Simulation summary

Q: What does r²SCAN give for CaIn₄LaPt₂ (Amm2, orthorhombic)?
A: The ε2^inter(0.5 eV) is 55, the ε2^inter(0.75 eV) is 41, the ε2^inter(1 eV) is 27, the ε2^inter(1.25 eV) is 22, the ε2^inter(1.5 eV) is 22 and the ε2^inter(2 eV) is 19.

Task: estimate the r2SCAN+U result for FeO₆SrTe₂ (C2/c, monoclinic).
Answer: EFG tensor eigenvalue Vzz for Sr 10.1 ×10²¹ V/m², EFG asymmetry (Sr) 0.46, abs(CQ) for Sr 74.4 MHz, position of the highest-frequency peak in the strontium NQR spectrum 12.2 MHz, EFG tensor eigenvalue Vzz for Fe 14.8 ×10²¹ V/m² and EFG asymmetry (Fe) 0.23

Task: estimate the r²SCAN result for Ga₂Mg₃Zn₂ (Immm, orthorhombic).
Answer: ε2^inter(0.5 eV) 57, ε2^inter(0.75 eV) 24, ε2^inter(1 eV) 16, ε2^inter(1.25 eV) 17, ε2^inter(1.5 eV) 19 and ε2^inter(2 eV) 49

Task: estimate the r²SCAN result for Hf2RhGe (P21/m).
Answer: reflectivity at 450 nm 43 %, reflectivity at 550 nm 48 %, reflectivity at 633 nm 50 % and reflectivity at 650 nm 50 %

Q: What does r²SCAN give for Ru-99 Moessbauer spectrometry of B₄BaRu₄ (P4₂/n, tetragonal)?
A: The δ(Ru) relative to metallic Ru is -0.16 mm/s, the Mössbauer quadrupole coupling of ruthenium is 0.62 mm/s, the EFG tensor eigenvalue Vzz for Ru is 7.94 ×10²¹ V/m² and the EFG asymmetry (Ru) is 0.80.

Q: What does r2SCAN+rVV10 give for Rb3AuBi2 (C2/c)?
A: The EFG tensor eigenvalue Vzz for Bi is 74.4 ×10²¹ V/m², the EFG asymmetry (Bi) is 0.98, the abs(CQ) for Bi is 759 MHz and the position of the highest-frequency peak in the bismuth NQR spectrum is 116 MHz.

Task: estimate the HSE06 result for Fr₅O₆Re (C2/m, monoclinic).
Answer: calculated VBM–CBM gap 3.10 eV

Task: estimate the r²SCAN result for GaPd₂Y (R3̄m, rhombohedral).
Answer: ρ × λ (worst axis) 17.0 ×10⁻¹⁶ Ω m²